Compound & Case & Functional & Si-Si bond length of the newly formed bond in the product [Å] & Length of the newly formed H-Si bond in the product [Å] \\
\hline
otherwise H-covered Si(110) & reaction SiH3Cl(g) → SiH2Cl* + H* (dissociative adsorption) at two top atoms that face each other across a trough (bare Si and bare Si), 1.25 nm² cell & r2SCAN+rVV10 & 2.36 & 1.49 \\